compound	space group	case	functional	mean separation of the defect's beryllium atom from 3 neighbouring nitrogen atoms [Å]
wurtzite GaN	P63mc	Be on Ga's site next to a vacancy of N, charge 0, C3v symmetry	HSE06 at r2SCAN's lattice	1.713